First-principles data

Sb2Cr2O7 (Fd-3m, #227) / PBE+U / formation energy from the elements -1.87 eV per atom
NiCoAlNb (Pmmm, #47) / PBEsol / formation energy from the elements -0.33 eV per atom